r²SCAN predicts that BaAuAs (space group No. 187) (remark: without LO-TO splitting) has a highest optical phonon frequency at Γ of 138 cm⁻¹.
AFQMC gives Li₄CdN₂ (space group No. 166) a cohesive energy per atom of 2.821 eV per atom.
HSE predicts that Ba₂SeF₂ (space group No. 139) has a formation energy of -3.31 eV per atom.
PET-OMAD-S (machine-learned potential) predicts that Si₇C (space group No. 115) ((110)-plane biaxial strain: -1.6%) has a strain energy per atom of 4.691 meV atom⁻¹ and an average in-plane stress (σxx + σyy)/2 (tensile > 0) of -2.820 GPa.
PET-MAD-S 1.6 (machine-learned potential) gives WC-type MoN (+0.75% shear deformation between [11̄00] and [112̄0]) a lowest Γ-point phonon frequency excluding acoustic modes (imaginary reported as negative) of 304.5 cm⁻¹.
r²SCAN gives LiHg2TlSeS3 (space group Cm) a volume of 25.7 Å3/atom.
AM05 gives TaNb4N5 (space group Amm2) (on the lattice of TaW4N5) a DOS within ~0.2 eV of EF of 0.099 states/eV per atom.
r²SCAN gives KTaF₆ (space group No. 166) (in the unit cell of TlTaF₆) a static dielectric constant ε0 of 11.6.
r²SCAN predicts that InAlP2 (space group P-4m2) (remark: without LO-TO splitting) has a highest optical phonon frequency at Γ of 430 cm⁻¹.
GGA-PBEsol gives Rb₂AuBr (space group No. 166) a G_VRH of 5.84 GPa, a modulus of elasticity (Hill average) of 15.13 GPa, an elastic constant C11 of 19.58 GPa, an elastic constant C12 of 6.75 GPa and an elastic constant C13 of 10.37 GPa.
r²SCAN gives Ta₄Nb₃V (space group No. 123) a formation energy of 0.02 eV per atom.
BLYP gives ScFeO₃ (space group No. 38) (remark: not the ground state) a net spin moment of 0.91 μB per atom.